Computed values

According to r²SCAN, La2Ni2Ge2C in C2/m, #12 has a reflectivity (450 nm) of 41 %, a reflectivity (550 nm) of 49 %, a reflectivity (633 nm) of 47 % and a reflectivity (650 nm) of 47 %. According to r²SCAN, MgGa3 in I4/mmm has a reflectivity (450 nm) of 88 %, a reflectivity (550 nm) of 88 %, a reflectivity (633 nm) of 88 % and a reflectivity (650 nm) of 87 %. According to r²SCAN, Rh2Ta9S6 in P-62m has a reflectivity (450 nm) of 48 %, a reflectivity (550 nm) of 47 %, a reflectivity (633 nm) of 53 % and a reflectivity (650 nm) of 53 %. At the r²SCAN level, TiNb5Mo6 in Immm, #71 shows a reflectivity (450 nm) of 56 %, a reflectivity (550 nm) of 55 %, a reflectivity (633 nm) of 57 % and a reflectivity (650 nm) of 58 %. At the r²SCAN level, YNiSb in P63mc shows a reflectivity (450 nm) of 44 %, a reflectivity (550 nm) of 52 %, a reflectivity (633 nm) of 56 % and a reflectivity (650 nm) of 55 %. At the r²SCAN level, Au6GeBi2 in P-3m1, #164 shows a reflectivity (450 nm) of 66 %, a reflectivity (550 nm) of 64 %, a reflectivity (633 nm) of 66 % and a reflectivity (650 nm) of 65 %. According to r²SCAN, V4WMo in F-43m has a reflectivity (450 nm) of 59 %, a reflectivity (550 nm) of 64 %, a reflectivity (633 nm) of 62 % and a reflectivity (650 nm) of 61 %. At the r²SCAN level, CaIrSb2 in P4/nmm shows a reflectivity (450 nm) of 43 %, a reflectivity (550 nm) of 55 %, a reflectivity (633 nm) of 52 % and a reflectivity (650 nm) of 55 %.